r²SCAN+rVV10 run on Si(100)-(2×1) slab with one OH at the same end of every dimer in a row and one H at the opposite end, surface Si atom (bonded to O and 2 Si, and to O of the adsorbate; 1.4 Å below the adsorbate-free surface's top heavy atom) beside reacted MeCHO (inserted into a surface Si-Si bond), coverage = 0.85/nm2 (remark: other products may be lower) finished: Si–O bond length = 1.65 Å, shortest Si–Si bond length = 2.33 Å, longest Si–Si bond length = 2.37 Å, Si–O bond length to the adsorbate = 1.64 Å
HSE06 at r²SCAN's lattice run on monoclinic HfO2 (space group P21/c, #14), silicon substitutional on hafnium neighboring copper at an interstitial site, charge state +3, C1 symmetry finished: shortest Si–O bond length at the defect = 1.652 Å
r²SCAN+rVV10 run on dehydrated amorphous SiO2 surface exposing strained silicon atoms and bearing 1.4 free OH groups per square nanometer, Si atom (bonded to O and 3 C) of intact adsorbed SiMe3(OEt), coverage = 0.69/nm2 (remark: one small patch, and a learned potential made the glass; the surface is metastable, as it has a lower form) finished: Si–O bond length = 1.75 Å, Si-C bond length (min) = 1.84 Å, longest Si–C bond = 1.86 Å, height h above the top non-H atom of the adsorbate-free slab = 1.3 Å